Simulation summary

r2SCAN predicts that La6Cu2SiGeSe14 (P3) (-3.6% uniaxial strain along [1-100]) has a cell length c of 6.273 Å, a theoretical density of 5.884 g/cm3, an average distance from each atom to its closest neighbor of 2.486 Å, a minimum first-shell distance around Ge of 2.335 Å, a distance from germanium to the furthest atom in its first coordination sphere of 2.377 Å and an average Poisson strain of 1.146 %. HSE06 predicts that CdPt4Ba (#216) (on the lattice of BaPt4In) (remark: without LO-TO splitting) has a highest optical phonon frequency at Γ of 195 1/cm.